Calculated properties

According to r²SCAN, CaYAuZn (P4mm) has a Vzz at the Ca nucleus of -0.76 ×10²¹ V/m², an asymmetry parameter η of the Ca EFG tensor of 0.00, an unsigned quadrupole coupling constant (QCC) of Ca of 0.747 MHz, a highest Ca NQR frequency of 0.160 MHz, a Vzz at the Y nucleus of 1.77 ×10²¹ V/m² and an asymmetry parameter η of the Y EFG tensor of 0.00.
At the r²SCAN level, LiYbCu2P2 (P-3m1) shows a Vzz at the Li nucleus of 0.02 ×10²¹ V/m², a Vzz at the Cu nucleus of 2.96 ×10²¹ V/m², an asymmetry parameter η of the Cu EFG tensor of 0.00, an unsigned quadrupole coupling constant (QCC) of Cu of 15.8 MHz, a highest Cu NQR frequency of 7.89 MHz and a Vzz at the P nucleus of 0.48 ×10²¹ V/m².